With rSCAN, we obtain for a sheet of SnCuS2 (space group P4mm) (3 layers) (remark: doubtful: the k-mesh, or the interpolation on it, may be too coarse) a near-Fermi-level density of states (DOS, window half-width ≈ 0.2 eV) of 0.359 states/eV per atom.
Calculations on CoTiSi4 (space group No. 38) with r²SCAN yield a near-Fermi-level density of states (DOS, window half-width ≈ 0.2 eV) of 0.535 states/eV per atom.
Calculations on the (100) face of NbAs2 (space group No. 12) (d_slab = 16.2 Å) with PBEsol yield a near-Fermi-level density of states (DOS, window half-width ≈ 0.2 eV) of 0.380 states/eV per atom.
Calculations on the (10-10) face of Fe2Mn (space group No. 164) (d_slab = 6.8 Å) with r²SCAN yield a near-Fermi-level density of states (DOS, window half-width ≈ 0.2 eV) of 0.828 states/eV per atom, a spin polarisation in the vicinity of the Fermi level of -9.58 % and a largest local spin magnetic moment μ_spin of 3.608 Bohr magnetons.
Calculations on the (100) face of In4CuAg (space group No. 97) (d_slab = 13.5 Å) with PBEsol (remark: doubtful) yield a near-Fermi-level density of states (DOS, window half-width ≈ 0.2 eV) of 0.416 states/eV per atom.
With LDA, we obtain for Cr2In (space group I4/mmm) a near-Fermi-level density of states (DOS, window half-width ≈ 0.2 eV) of 0.932 states/eV per atom and an average vF of 2.820 10⁵ m/s.
With WC, we obtain for a (100)-oriented film of SnP (thickness ≈ 12 Å, In substituted for the outermost Sn) (remark: doubtful) a near-Fermi-level density of states (DOS, window half-width ≈ 0.2 eV) of 0.351 states/eV per atom.
Calculations on the (110) face of VTi3ZrN5 (space group No. 107) (d_slab = 6.5 Å) with PBE yield a near-Fermi-level density of states (DOS, window half-width ≈ 0.2 eV) of 0.444 states/eV per atom and a largest local spin magnetic moment μ_spin of 0.831 Bohr magnetons.
Calculations on the (100) face of VTiO4 (space group No. 113) (d_slab = 4.6 Å) with WC yield a near-Fermi-level density of states (DOS, window half-width ≈ 0.2 eV) of 0.358 states/eV per atom, a spin polarisation in the vicinity of the Fermi level of 97.04 % and a largest local spin magnetic moment μ_spin of 0.847 Bohr magnetons.
With PBEsol, we obtain for the (010) face of ZrGa2-type Al2Ti (d_slab = 12.1 Å) a near-Fermi-level density of states (DOS, window half-width ≈ 0.2 eV) of 0.465 states/eV per atom.
With PBE, we obtain for the (10-11) surface of hcp Cu (space group P63/mmc) (7.9 Å film) a near-Fermi-level density of states (DOS, window half-width ≈ 0.2 eV) of 0.341 states/eV per atom.
With AM05, we obtain for the (111) surface of L12 ScPt3 (space group Pm-3m) (6.9 Å film) a near-Fermi-level density of states (DOS, window half-width ≈ 0.2 eV) of 0.982 states/eV per atom.
With PBEsol, we obtain for the (11-20) face of IrRu (space group No. 187) (d_slab = 6.8 Å) a near-Fermi-level density of states (DOS, window half-width ≈ 0.2 eV) of 1.459 states/eV per atom.
Calculations on the (001) surface of Al (space group Fm-3m) (4.0 Å film) with MS2 yield a near-Fermi-level density of states (DOS, window half-width ≈ 0.2 eV) of 0.517 states/eV per atom.
With PBEsol, we obtain for Ge3C (space group No. 187) (remark: doubtful) a near-Fermi-level density of states (DOS, window half-width ≈ 0.2 eV) of 0.267 states/eV per atom.
With PBE, we obtain for the (001) surface of Fe2N (space group Pbcn) (9.5 Å film) a near-Fermi-level density of states (DOS, window half-width ≈ 0.2 eV) of 0.991 states/eV per atom, a spin polarisation in the vicinity of the Fermi level of -45.65 % and a largest local spin magnetic moment μ_spin of 2.320 Bohr magnetons.
With PBE, we obtain for a (111)-oriented film of CoSi2 (thickness ≈ 12 Å) a near-Fermi-level density of states (DOS, window half-width ≈ 0.2 eV) of 0.533 states/eV per atom.
With r²SCAN, we obtain for the (10-10) face of PtSeTe (space group No. 164) (d_slab = 10.2 Å) a near-Fermi-level density of states (DOS, window half-width ≈ 0.2 eV) of 0.251 states/eV per atom.
With PBE, we obtain for the (001) surface of IrPd2NiGe2 (space group P-4m2) (12.7 Å film) a near-Fermi-level density of states (DOS, window half-width ≈ 0.2 eV) of 0.475 states/eV per atom.
With PW91, we obtain for a (001) film of AuSn4 (about 10 Å thick) a near-Fermi-level density of states (DOS, window half-width ≈ 0.2 eV) of 0.461 states/eV per atom.
With SCC-DFTB (tight binding), we obtain for the (0001) face of hcp Ag (space group No. 194) (d_slab = 7.2 Å) a near-Fermi-level density of states (DOS, window half-width ≈ 0.2 eV) of 0.376 states/eV per atom.
Calculations on rock-salt ZrN (space group No. 225) with r2SCAN+rVV10 yield a near-Fermi-level density of states (DOS, window half-width ≈ 0.2 eV) of 0.325 states/eV per atom and an average vF of 10.42 10⁵ m/s.
With PBEsol, we obtain for the (100) face of Co2Ir (space group No. 71) (d_slab = 6.4 Å) (remark: doubtful) a near-Fermi-level density of states (DOS, window half-width ≈ 0.2 eV) of 2.116 states/eV per atom.
With PBE, we obtain for the (010) face of Ga6NbTa (space group No. 12) (d_slab = 7.7 Å) a near-Fermi-level density of states (DOS, window half-width ≈ 0.2 eV) of 0.536 states/eV per atom.
Calculations on the (10-10) face of CaGe2 (space group No. 186) (d_slab = 10.4 Å) with PBEsol (remark: doubtful) yield a near-Fermi-level density of states (DOS, window half-width ≈ 0.2 eV) of 0.186 states/eV per atom.
Calculations on a (001) film of TiSi (about 10 Å thick, with Al for the outermost Si) with PBE yield a near-Fermi-level density of states (DOS, window half-width ≈ 0.2 eV) of 0.777 states/eV per atom, a spin polarisation in the vicinity of the Fermi level of -8.38 % and a largest local spin magnetic moment μ_spin of 0.552 Bohr magnetons.
With PBE, we obtain for the (110) face of TiHfN2 (space group No. 123) (d_slab = 6.6 Å) a near-Fermi-level density of states (DOS, window half-width ≈ 0.2 eV) of 0.430 states/eV per atom.
Calculations on a (010)-oriented film of PtTiSi2 (film thickness ~13 Å, plane indexed on the ordered lattice) with PBE yield a near-Fermi-level density of states (DOS, window half-width ≈ 0.2 eV) of 0.515 states/eV per atom.
With PBE+D3, we obtain for a free-standing 2D crystal of CuSr2O2I2 (space group No. 139) (2-layer) (remark: doubtful) a near-Fermi-level density of states (DOS, window half-width ≈ 0.2 eV) of 0.141 states/eV per atom.
With PBEsol, we obtain for the (001) face of B20 AlPt (space group No. 198) (d_slab = 9.8 Å) a near-Fermi-level density of states (DOS, window half-width ≈ 0.2 eV) of 0.297 states/eV per atom.
Calculations on the (010) surface of TaNb2N3 (space group Amm2) (4.4 Å film) with r²SCAN yield a near-Fermi-level density of states (DOS, window half-width ≈ 0.2 eV) of 0.889 states/eV per atom.
Calculations on the (11-20) face of CoFeSi4 (space group No. 166) (d_slab = 7.6 Å) with PBEsol (remark: doubtful) yield a near-Fermi-level density of states (DOS, window half-width ≈ 0.2 eV) of 0.664 states/eV per atom.